We ran MACE-MPA-0+D3(BJ) (machine-learned potential) on Sb2SSeTe (R3m) and found that its bulk elastic modulus is 44 GPa.

We ran WC on Sr2SnPbO6 (I4/m) and found that its V/N is 14.0 Å3/atom.

When GeSi6C (P1) (constrained to the SnSi6C lattice) is calculated with GFN1-xTB (tight binding), the density of states within about 0.2 eV of the Fermi energy is 0.048 states/eV per atom.

We ran PET-OMat-S (machine-learned potential) on Mn2NiAgSb2 (R3m) and found that its elastic stiffness c44 is 28.70 GPa, its ν (Hill average) is 0.363, its aggregate compressional wave velocity V_P is 4.016 km s⁻¹, its isotropic aggregate V_S is 1.865 km s⁻¹ and its Debye temperature Θ_D from the average sound velocity is 231.3 K.

We ran GGA-PBEsol on kieserite-type MgH2SeO5 and found that its lowest zone-centre optic mode frequency (negative when imaginary) is 63.62 cm-1.

We ran r²SCAN on EuSnN2 (P3m1) (-0.8% biaxial strain in the (0001) plane) and found that its magnetic moment is 1.66 Bohr magnetons per atom.

We ran r²SCAN on SrHfSb2Se2 (P4mm) (constrained to the SrHfSb2Te2 lattice) and found that its lowest zone-centre optic mode frequency (negative when imaginary) is -77.22 cm-1.

When Li5GaN2Te (P4/mmm) is calculated with PET-OMat-S (machine-learned potential), the Hill-averaged shear modulus G_H is 21.90 GPa, the E_Hill is 54.91 GPa, the elastic stiffness c11 is 52.98 GPa, the elastic stiffness c12 is 15.73 GPa, the elastic stiffness c13 is 20.74 GPa and the elastic stiffness c33 is 150.1 GPa.